* InGaZnO4 (No. 10), Li incorporated on the Zn sublattice, ordered-cation model, N↑ − N↓ equivalent to 2 μB at q = +1 and 1 μB at q = 0: DD-r2SCAN (remark: from an extrapolated curve; such values missed their lab check) relaxation energy (charge +1, from the geometry of charge 0) 1.04 eV, Huang Rhys factor (charge +1, from the geometry of charge 0) 30
* monoclinic HfO2 (No. 14), Mg incorporated on the Hf sublattice, net magnetization 2 μB (q = +2), 1 μB (q = +1): HISS (remark: the same atoms are lower as another defect; from an extrapolated curve; such values missed their lab check) relaxation energy (charge +2, from the geometry of charge +1) 1.30 eV, Huang Rhys factor (charge +2, from the geometry of charge +1) 42
* beta-Si3N4 (P63/m), interstitial Ir, net spin 1 μB at charge +2 and 2 μB at charge +1: HISS (remark: such values missed their lab check) relaxation energy (charge +2, from the geometry of charge +1) 1.19 eV, Huang Rhys factor (charge +2, from the geometry of charge +1) 20, effective phonon energy (charge +2, along the +2/+1 configuration coordinate) 54 meV, relaxation energy (charge +1, from the geometry of charge +2) 1.21 eV, Huang Rhys factor (charge +1, from the geometry of charge +2) 23, effective phonon energy (charge +1, along the +2/+1 configuration coordinate) 46 meV
* wurtzite GaN (No. 186), Ga vacancy, net magnetization 1 μB (q = -2), 0 μB (q = -3): HISS (remark: such values missed their lab check) relaxation energy (charge -2, from the geometry of charge -3) 0.70 eV, Huang Rhys factor (charge -2, from the geometry of charge -3) 16, effective phonon energy (charge -2, along the -2/-3 configuration coordinate) 40 meV, relaxation energy (charge -3, from the geometry of charge -2) 0.74 eV, Huang Rhys factor (charge -3, from the geometry of charge -2) 15, effective phonon energy (charge -3, along the -2/-3 configuration coordinate) 43 meV
* α-Al2O3 (No. 167), P incorporated on the Al sublattice, net magnetization 1 μB (q = +1), 0 μB (q = 0): r²SCAN (remark: one charge is never the lowest (negative U); such values missed their lab check) relaxation energy (charge +1, from the geometry of charge 0) 1.63 eV, Huang Rhys factor (charge +1, from the geometry of charge 0) 22, effective phonon energy (charge +1, along the +1/0 configuration coordinate) 68 meV, relaxation energy (charge 0, from the geometry of charge +1) 1.81 eV, Huang Rhys factor (charge 0, from the geometry of charge +1) 24, effective phonon energy (charge 0, along the +1/0 configuration coordinate) 68 meV
* diamond cubic Si (Fd-3m), Tl on Si's site, net spin 1 μB at charge 0 and 0 μB at charge -1: HSE06 (remark: from an extrapolated curve; such values missed their lab check) relaxation energy (charge 0, from the geometry of charge -1) 0.06 eV, Huang Rhys factor (charge 0, from the geometry of charge -1) 3.5
* quartz (SiO2) (No. 154), Cd incorporated on the Si sublattice, net magnetization 1 μB (q = +1), 0 μB (q = 0): r²SCAN (remark: it has rearranged away from the named sites; the same atoms are lower as another defect; from an extrapolated curve; such values missed their lab check) relaxation energy (charge +1, from the geometry of charge 0) 0.76 eV, Huang Rhys factor (charge +1, from the geometry of charge 0) 25
* diamond-cubic Ge (No. 227), Pt substitutional, net magnetization 1 μB (q = -1), 0 μB (q = -2): HSE06 (remark: the spin is unsure; such values missed their lab check) relaxation energy (charge -1, from the geometry of charge -2) 0.11 eV, Huang Rhys factor (charge -1, from the geometry of charge -2) 11, effective phonon energy (charge -1, along the -1/-2 configuration coordinate) 10 meV, relaxation energy (charge -2, from the geometry of charge -1) 0.12 eV, Huang Rhys factor (charge -2, from the geometry of charge -1) 14, effective phonon energy (charge -2, along the -1/-2 configuration coordinate) 9 meV
* zinc blende InP (No. 216), In vacancy, spin-polarized, total moment 1 μB at charge state 0 and 2 μB at charge state -1, not the lowest-energy structure but a metastable one at charge state 0: r²SCAN (remark: the same atoms are lower as another defect; may be a broken-symmetry spin state; the spin is unsure; from an extrapolated curve; such values missed their lab check) relaxation energy (charge 0, from the geometry of charge -1) 0.12 eV, Huang Rhys factor (charge 0, from the geometry of charge -1) 11
* 4H-SiC, N incorporated on the C sublattice next to H at an interstitial site, k configuration on the C sublattice, M(q = +2) = 0 μ_B, M(q = +1) = 1 μ_B: HISS (remark: it has rearranged away from the named sites; one charge is never the lowest (negative U); the pair isn't bound at some charges; from an extrapolated curve; such values missed their lab check) relaxation energy (charge +1, from the geometry of charge +2) 1.64 eV
* baddeleyite (ZrO2), Co incorporated on the Zr sublattice, net magnetization 5 μB (q = +2), 4 μB (q = +1): DD-r2SCAN (remark: the same atoms are lower as another defect; the spin is unsure; from an extrapolated curve; such values missed their lab check) relaxation energy (charge +2, from the geometry of charge +1) 1.14 eV, Huang Rhys factor (charge +2, from the geometry of charge +1) 28
* ordered Hf0.5Zr0.5O2 (No. 7), O vacancy, O site, 2 Hf + 1 Zr neighbours at a mean 2.11 Å, net moment 0 μB at charge +2 and 1 μB at charge +1: HISS (remark: such values missed their lab check) relaxation energy (charge +2, from the geometry of charge +1) 1.27 eV, Huang Rhys factor (charge +2, from the geometry of charge +1) 41, effective phonon energy (charge +2, along the +2/+1 configuration coordinate) 26 meV, relaxation energy (charge +1, from the geometry of charge +2) 1.27 eV, Huang Rhys factor (charge +1, from the geometry of charge +2) 40, effective phonon energy (charge +1, along the +2/+1 configuration coordinate) 27 meV
* sinoite (Si2N2O), Si vacancy, spin-polarized, total moment 0 μB at charge state -2 and 1 μB at charge state -3, not the lowest-energy structure but a metastable one at charge state -2: r²SCAN (remark: a lower electronic state was found; such values missed their lab check) relaxation energy (charge -2, from the geometry of charge -3) 1.21 eV, relaxation energy (charge -3, from the geometry of charge -2) 3.73 eV